{"formula": "rhombohedral moly disulfide", "case": "W_Mo", "xc": "r2SCAN+rVV10 with HSE06 band edges", "remark": "a further charge may be stable", "single stable charge state of the dopant [e]": 0.00}
{"formula": "zinc blende gallium monophosphide", "case": "B_Ga", "xc": "HSE06", "single stable charge state of the dopant [e]": 0.00}
{"formula": "h-boron nitride", "case": "Ar_i", "xc": "r2SCAN+rVV10 with HSE06 band edges", "remark": "a lower state may be missing", "single stable charge state of the dopant [e]": 0.00}
{"formula": "α-tin(II) oxide", "sg": "P4/nmm", "case": "Zn_Sn", "xc": "DD-RSH-CAM", "remark": "this method missed its lab check", "single stable charge state of the dopant [e]": 0.00}
{"formula": "cubic BAs", "sg": "F-43m", "case": "interstitial O", "xc": "r2SCAN with HSE06 band edges", "remark": "a further charge may be stable; a lower state may be missing", "single stable charge state of the dopant [e]": 0.00}
{"formula": "zinc blende aluminium antimonide", "case": "La_Al", "xc": "HSE06", "single stable charge state of the dopant [e]": 0.00}
{"formula": "ordered In0.125Al0.875N", "sg": "Cm", "case": "Y_Al, alloy with ordered site occupancy, 2a crystallographic site with 4 adjacent nitrogen atoms, 1.91 Å away on average", "xc": "HSE06", "remark": "a further charge may be stable", "single stable charge state of the dopant [e]": 0.00}
{"formula": "wurtzite indium mononitride", "sg": "P6_3mc", "case": "Y_In", "xc": "HSE06", "remark": "this method missed its lab check", "single stable charge state of the dopant [e]": 0.00}
{"formula": "ordered In0.75Al0.25As", "sg": "P-43m", "case": "Sb_As, ordered alloy", "xc": "DD-RSH-CAM", "single stable charge state of the dopant [e]": 0.00}
{"formula": "2H-tungsten(IV) selenide", "sg": "P6_3/mmc", "case": "Mo_W", "xc": "HSE06", "remark": "a further charge may be stable", "single stable charge state of the dopant [e]": 0.00}
{"formula": "zircon-type hafnium(IV) silicate", "case": "Na_i", "xc": "r2SCAN with HSE06 band edges", "remark": "a lower state may be missing; the carriers may be the host's own; a further charge may be stable", "single stable charge state of the dopant [e]": 1}
{"formula": "FeSi-type RuSi", "sg": "P213", "case": "O on Si's site", "xc": "DD-RSH-CAM", "remark": "a further charge may be stable; this method missed its lab check", "single stable charge state of the dopant [e]": 0.00}